First-principles data

Compound & Symmetry & Case & Theory & Remark & Result \\
\hline
P4 Sr3 Zn2 & C2/m & - & LAK & - & formation energy -0.99 eV/atom \\
Ta2AlC MAX phase & - & (0001) surface plane & r2SCAN & - & E_surf 2.56 J m-2 \\
1T-zirconium(IV) telluride & - & - & rev-vdW-DF2 & - & computed bandgap 0.00 eV \\
Na2UO4 & Pccn & - & r2SCAN & - & bulk modulus K 67 GPa \\
B3 Ca3 Ga1 O9 & R-3 & - & r2SCAN & - & volume 10.5 A^3/atom \\
Hf1 P2 S6 & Fdd2 & - & r2SCAN & - & bulk modulus K 13 GPa \\
C1 Mn6 & Cmcm & - & r2SCAN & the magnetic order is undecided & largest site-resolved magnetic moment 3.84 μB; saturation magnetization 0.05 T; magnitude of the spin polarisation P at the Fermi energy 8 % \\
ScMo2O6 & P42/mnm & - & r2SCAN & - & ρ_calc 5.34 g/cc; ΔE vs. competing phases 60 meV/atom; atomisation energy per atom 6.14 eV/atom; density of states at the Fermi energy 0.16 per eV per atom \\
Al1 O3 Si1 & P-31m & - & r2SCAN & - & formation energy -2.94 eV/atom \\
Ga3 La1 Pd2 & P6/mmm & - & r2SCAN+rVV10 & - & rigidity modulus 54 GPa; Young's modulus 141 GPa \\
H9 K1 Mg3 Rb2 & P63/mmc & - & r2SCAN & - & H2 removal energy averaged over the entire H2 content 1.15 eV per molecule; theoretical gravimetric H2 release capacity 3.11 % \\
Fe1 Ga1 Mg1 O4 & Imma & (110) surface plane & r2SCAN+U & may be polar & E_surf 1.51 J m-2 \\
ScPO4·2H2O & P21/c & - & r2SCAN+rVV10 & - & computed bandgap 5.65 eV \\
Fe7 O18 Ti5 & P1 & - & r2SCAN+U & - & rigidity modulus 68 GPa; Young's modulus 182 GPa \\
B1 Mn3 & Cmcm & - & r2SCAN & - & volume 10.8 A^3/atom \\
O12 Pr5 Ru2 & C2/m & - & r2SCAN+rVV10 & 4f moments left out & net magnetic moment μ 0.00 μB per atom \\